LAK run on CaH4O6Se (space group C2/c, monoclinic), neutral H vacancy (site 1 of 2), 24-atom simulation cell finished: total magnetic moment per cell = 1 Bohr magnetons, highest spin moment of any atom = 0.765 Bohr magnetons